crystal & space group & theory & result \\
\hline
tetragonal ZnNa2SiTe4 & I-42m, no. 121 & Boltzmann equation in r²SCAN+rVV10 & share of the lattice thermal conductivity that is tunnelling between modes at 300 K by the Boltzmann equation in r2SCAN 18.66 %; ratio of the lattice thermal conductivity in r2SCAN with dispersion forces at 300 K in the best direction to that in the worst 2.73; lattice thermal conductivity in r2SCAN with dispersion forces at 300 K in the worst direction 0.45 W/(m K); mean width of the phonons, as a share of their frequency, in r2SCAN with dispersion forces at 300 K 7.4 %; mean lattice thermal conductivity at 300 K by the Boltzmann equation in r2SCAN 0.70 W/(m K) \\
orthorhombic GaCdON & Pca2_1, no. 29 & Boltzmann equation in r²SCAN & share of the lattice thermal conductivity that is tunnelling between modes at 300 K by the Boltzmann equation in r2SCAN 1.17 %; ratio of the best direction's lattice thermal conductivity to the worst's at 300 K by the Boltzmann equation in r2SCAN 1.38; lattice thermal conductivity in its worst direction at 300 K by the Boltzmann equation in r2SCAN 12.17 W/(m K); mean width of the phonons, as a share of their frequency, at 300 K by the Boltzmann equation in r2SCAN 0.95 %; mean lattice thermal conductivity at 300 K by the Boltzmann equation in r2SCAN 14.00 W/(m K); mean lattice thermal conductivity in r2SCAN at 300 K in grains of 20 nm 4.05 W/(m K) \\